Computed values

crystal & case & functional & remark & result \\
\hline
heavily nitrogen-doped 4H-SiC (P6_3mc) with 1.56% silicon-site substitution (7.6×10²⁰ cm⁻³) & ordered array of neutral impurities on quasi-cubic (k) sites, 4 nearest-neighbor C, pure host's r2SCAN lattice, local symmetry C$_{1h}$, spin-orbit coupling neglected & LAK on r²SCAN geometries & not checked against measurements; another form is close in energy, and other methods may prefer it; the valence band edge is ill-defined & calculated mean energy of the in-gap dopant band (majority spin, VBM = 0) 1.05 eV; calculated bottom of the majority-spin impurity band in the band gap, measured from the valence band maximum 0.92 eV; calculated in-gap impurity band (IB) upper edge for majority spin (VBM = 0) 1.11 eV; occupancy of the majority-spin in-gap impurity band 100 %; proportion of the impurity-induced majority-spin gap states residing on nitrogen 35 %; contribution of the atoms neighboring N to the majority-spin in-gap impurity band 33 % \\
B-doped 3C-SiC (F-43m, 7.6×10²⁰ cm⁻³, 1.56% of C sites substituted) & periodic neutral impurities, r2SCAN lattice of the undoped host, spin-orbit coupling neglected & LAK on r²SCAN geometries & not checked against measurements; its carriers are neither clearly free nor bound; the valence band edge is ill-defined & calculated mean energy of the in-gap dopant band (majority spin, VBM = 0) 0.10 eV; calculated bottom of the majority-spin impurity band in the band gap, measured from the valence band maximum 0.04 eV; calculated in-gap impurity band (IB) upper edge for majority spin (VBM = 0) 0.19 eV; occupancy of the majority-spin in-gap impurity band 97 %; proportion of the impurity-induced majority-spin gap states residing on boron 14 %; contribution of the atoms neighboring B to the majority-spin in-gap impurity band 13 % \\